Crystal	Theory	Remark	Result
N on O's site in amorphous InGaZnO4 (cooled at 3 K/ps)	HISS	a learned potential made the glass; not checked against measurements, and a related check on crystals missed	standard deviation over sites of the transition level (+1/-1) 0.22 eV; standard deviation over sites of the transition level above valence band (+1/-1) 0.22 eV
interstitial H in amorphous Ga-Zn-O with an Ga/Zn atomic ratio of 1/1	HSE06 (relaxed in HSE06)	a learned potential made the glass; not checked against measurements; the RPA puts such levels lower in energy; some of its traps are shallow in r2SCAN, and may ionise in a larger cell	standard deviation over sites of the transition level (+1/-1) 0.15 eV; standard deviation over sites of the transition level (+1/-1, after any downhill hop at each charge) 0.14 eV
substitutional hydrogen on an oxygen site, H_O, in amorphous indium gallium zinc oxide (In:Ga:Zn = 1:3:2)	r2SCAN	a learned potential made the glass; not checked against measurements; the RPA puts such levels lower in energy; some of its traps are shallow in r2SCAN, and may ionise in a larger cell	standard deviation over sites of the transition level (+1/-1) 0.31 eV; standard deviation over sites of the transition level (+1/-1, after any downhill hop at each charge) 0.27 eV
N_O in amorphous In-Ga-Zn-O (In:Ga:Zn = 2:1:1)	HISS	a learned potential made the glass; not checked against measurements, and a related check on crystals missed; a single hole may be bound too weakly	standard deviation over sites of the transition level (+1/0) 0.48 eV; standard deviation over sites of the transition level (0/-1) 0.48 eV; standard deviation over sites of the transition level above valence band (+1/0) 0.48 eV; standard deviation over sites of the transition level above valence band (0/-1) 0.50 eV
V_O-2H complex in a-InGaZnO with In:Ga:Zn = 1:2:1	r2SCAN	a learned potential made the glass; not checked against measurements; the RPA puts such levels lower in energy	standard deviation over sites of the transition level (+2/0) 0.18 eV; standard deviation over sites of the transition level (+2/0, after any downhill hop at each charge) 0.20 eV
interstitial O in a non-crystalline In-Ga-Zn mixed oxide (In:Ga:Zn = 4:1:1 by moles of metal)	HSE06 (relaxed in HSE06)	a learned potential made the glass; not checked against measurements, and a related check on crystals missed	standard deviation over sites of the transition level (0/-2) 0.25 eV; standard deviation over sites of the transition level (0/-1) 0.38 eV; standard deviation over sites of the transition level (-1/-2) 0.25 eV; standard deviation over sites of the transition level above valence band (0/-2) 0.23 eV; standard deviation over sites of the transition level above valence band (0/-1) 0.35 eV; standard deviation over sites of the transition level above valence band (-1/-2) 0.24 eV